orthorhombic ordered Sn0.5Ge0.5Se0.5Te0.5 (Pmn21), biaxially strained by -1.5% in the (010) plane | PBE0 | theoretical minimum vertical band gap 1.563 eV
tetragonal Al2YLaO6 (I-42m), biaxially strained by -0.5% in the (001) plane | HSE06@PBE | theoretical minimum vertical band gap 5.381 eV
CdZn2O3 (Imm2), +1.5% biaxial strain in the (100) plane | PBE+D4 (remark: doubtful: the gap is so narrow that the bands may be crossed or inverted) | theoretical minimum vertical band gap 0.087 eV
trigonal AlGa2P3 (P3m1), biaxially strained by +1% in the (11-20) plane | mBJ | theoretical minimum vertical band gap 2.606 eV